{"formula": "interstitial H in amorphous InGaZnO4", "case": "mean over 4 sites with 1 In + 1 Zn around the hydroxyl's O", "xc": "HSE06 hybrid DFT", "remark": "a learned potential made the glass; not checked against measurements", "lowest single-hop barrier (charge +1, the proton moves to another O) [eV]": 0.87}